r2SCAN gives orthorhombic manganese cobalt germanide Mn2CoGe (space group Imm2, No. 44) a calculated band gap of 0.00 eV. TASK predicts that monoclinic Sr2(O2)F2 (space group C2/m, No. 12) has a calculated Eg,dir^TASK − Eg,fund^TASK of 0.22 eV. r2SCAN gives orthorhombic copper chromium tin telluride CuCrSnTe4 (space group Imma, No. 74) an atomic volume of 27.8 Å^3/atom. r2SCAN predicts that orthorhombic tantalum nickel boride TaNiB2 (space group Pnma, No. 62) has a negative of the reaction energy for N2 uptake of 4.15 eV per molecule and a N2 mass uptake (step 1) of 5.4 %.